Simulation summary

CsBaHgSb [F-43m]; DFT (PBEsol); hole eff. mass (directional harmonic avg.) 0.337 m₀; isotropic shear modulus μ (Hill approximation) 12.45 GPa; E_VRH 31.69 GPa; stiffness matrix element C11 34.67 GPa; stiffness matrix element C12 17.54 GPa